Calculated properties

dangling bond of N3≡Ga• type near the SiO₂ interface with both polar faces of GaN, 0.7 Å into the GaN from interface 1, the Ga face, (0001), of GaN against SiO2, total charge 0, reaction: among the atoms of Ga• + HCl, a step that breaks O-H and forms Ga-Cl; r²SCAN+rVV10 (remark: one path at one site in one model; the products have a lower arrangement; not checked against measurements); energy of the final state relative to the neutral dangling bond alone and HCl in the gas 0.20 eV
a Si dangling bond (backed by three Si) near the interface of HfO2 on Si(001), 0.7 Å into the Si from interface 2, the lower (001) face of Si against HfO2, total charge 0, reaction: Si• + HCl → Si-Cl + H; LC-ωPBE (remark: one path at one site in one model; the bonds that change differ from those named; the released atom ends up bonded, not free; an end point may not be fully relaxed; the products have a lower arrangement; not checked against measurements); energy of the final state relative to the neutral dangling bond alone and HCl in the gas -0.59 eV